Calculated properties

Compound & Space group & Functional & Result \\
\hline
Hf2TiCu2Zn5 & P4/mbm & r2SCAN meta-GGA & EFG tensor eigenvalue Vzz for Hf 12.1 ×10²¹ V/m²; (Vxx − Vyy)/Vzz at the Hf site 0.94; absolute value of the nuclear quadrupole coupling constant of hafnium 990 MHz; max. NQR freq. (Hf) 192 MHz; EFG tensor eigenvalue Vzz for Ti 0.96 ×10²¹ V/m²; (Vxx − Vyy)/Vzz at the Ti site 0.00 \\
C10H7Br2NO2 & P-1 & r2SCAN+rVV10 & EFG tensor eigenvalue Vzz for N -5.15 ×10²¹ V/m²; (Vxx − Vyy)/Vzz at the N site 0.45; absolute value of the nuclear quadrupole coupling constant of nitrogen 2.54 MHz; max. NQR freq. (N) 2.20 MHz \\
HfZrFe & C2/m & r2SCAN meta-GGA & EFG tensor eigenvalue Vzz for Hf 8.12 ×10²¹ V/m²; (Vxx − Vyy)/Vzz at the Hf site 0.42; absolute value of the nuclear quadrupole coupling constant of hafnium 661 MHz; max. NQR freq. (Hf) 139 MHz; EFG tensor eigenvalue Vzz for Zr 3.20 ×10²¹ V/m²; (Vxx − Vyy)/Vzz at the Zr site 0.79 \\
RbVWO6 & P312 & r2SCAN meta-GGA & EFG tensor eigenvalue Vzz for Rb -3.02 ×10²¹ V/m²; (Vxx − Vyy)/Vzz at the Rb site 0.00; absolute value of the nuclear quadrupole coupling constant of rubidium 9.74 MHz; max. NQR freq. (Rb) 4.87 MHz; EFG tensor eigenvalue Vzz for V -3.59 ×10²¹ V/m²; (Vxx − Vyy)/Vzz at the V site 0.00 \\